Calculated properties

* LiS·H2O in C2/m: r²SCAN density 1.27 g/cm³, cohesive energy 3.44 eV/atom